BaCa2Bi2 (space group P-3m1); GLLB-SC (remark: doubtful); electron effective mass: 0.52 m_0